{"formula": "α-cristobalite SiO2(101) with 4.9 single silanols per nm²", "case": "band of the O-H stretch of weakly hydrogen-bonded OH bonded to Si (the 2nd highest in wavenumber of 3 such; one mode per cell) at the reacting site after the step Hf-O-H* + ZrCl4 → Hf-O-ZrCl3* + HCl (earlier: HfCl4 binds at O-H and loses Cl as HCl, then H2O replaces the grafted group's Cl with OH, releasing HCl (three times)), 1.6 nm² cell", "xc": "r²SCAN+rVV10", "remark": "not checked against measurements; the product may have lower forms", "infrared intensity (per cell, field normal to the surface) [km/mol]": 160}
{"formula": "hydroxylated monoclinic HfO2(-111), with 2.3 terminal OH and 2.3 bridging OH per nm²", "case": "band of the O-H stretch of OH bonded to Hf and Mo (one mode per cell) at the reacting site after the step O-MoF5* + H2O → O-MoF4(OH)* + HF (earlier: MoF6 binds at O-H and loses F as HF), 1.3 nm² cell", "xc": "rev-vdW-DF2", "remark": "not checked against measurements; other bonds also changed, which the equation doesn't show; the product may have lower forms", "infrared intensity (per cell, field normal to the surface) [km/mol]": 22}
{"formula": "AlN(10-10) passivated with one NH2 group on every outermost Al and one H atom on every outermost N", "case": "band of the bend of NH bonded to Al and Hf (mixed with the Al-N stretch of NH2 bonded to Al; the higher in wavenumber of 2 such; one mode per cell) at the reacting site after the step N-H* + N-Hf(NH2)3* → (N)2Hf(NH2)2* + NH3 (earlier: HfCl4 binds at N-H and loses Cl as HCl, then NH3 replaces the grafted group's Cl with NH2, releasing HCl (three times)), supercell cross-section 0.9 nm²", "xc": "r²SCAN+rVV10", "remark": "not checked against measurements; the product may have lower forms", "infrared intensity (per cell, field normal to the surface) [km/mol]": 12}
{"formula": "surface-hydroxylated α-Al2O3(0001) with bridge-bonded OH at an areal density of 15.3 nm⁻²", "case": "band of the bend of OH bonded to two Al and Hf (mixed with the bend of OH bonded to two Al; the lower in wavenumber of 2 such; 2 modes per cell) at the reacting site before the step O-H* + (O)2HfCl2* → (O)3HfCl* + HCl (earlier: HfCl4 binds at O-H and loses Cl as HCl, then the grafted group loses Cl as HCl to another O-H), supercell cross-section 1.4 nm²", "xc": "rev-vdW-DF2", "remark": "not checked against measurements", "infrared intensity (per cell, field normal to the surface) [km/mol]": 0.0}
{"formula": "pristine Ru(0001) slab", "case": "band of the rock of CH3 bonded to Si (mixed with the rock of CH3 bonded to Ru and Si; one mode per cell) at the reacting site before the step Cl* + SiMe3* → SiMe3Cl (earlier: SiMe3Cl dissociates at its bond to Cl), supercell cross-section 1.0 nm²", "xc": "rev-vdW-DF2", "remark": "not checked against measurements", "infrared intensity (per cell, field normal to the surface) [km/mol]": 0.5}
{"formula": "clean Si0.5Ge0.5(001)-2×1", "case": "band of the symmetric B-H stretch of BH2 bonded to Si (one mode per cell) at the reacting site after the step BH3(g) → BH2* + H* (at the two atoms of one dimer (bare Si and bare Si)), 2.5 nm² cell", "xc": "r²SCAN+rVV10", "remark": "not checked against measurements; the product may have lower forms", "infrared intensity (per cell, field normal to the surface) [km/mol]": 27}
{"formula": "pristine Mo(110) slab", "case": "band of the N-N stretch of NH2 bonded to Mo and N (mixed with the skeletal bend at Mo bonded to 10 Mo and N; one mode per cell) at the reacting site after the step N2H4 → NHNH2* + H* (N2H4 dissociates at a bond to H), supercell cross-section 1.1 nm²", "xc": "PBEsol", "remark": "not checked against measurements; the product may have lower forms", "infrared intensity (per cell, field normal to the surface) [km/mol]": 6.5}
{"formula": "H-saturated Si(100)-2×1 (two H per dimer, one on each Si)", "case": "band of the umbrella of CH3 bonded to C (mixed with the wag of CH2 bonded to C and N; 7 modes per cell) at the reacting site after the step Si-H* + Hf(NEt2)4 → Si-Hf(NEt2)3* + HNEt2, supercell cross-section 1.2 nm²", "xc": "PBEsol", "remark": "not checked against measurements; the product may have lower forms; rough, from few k-points", "infrared intensity (per cell, summed over both in-plane directions) [km/mol]": 160}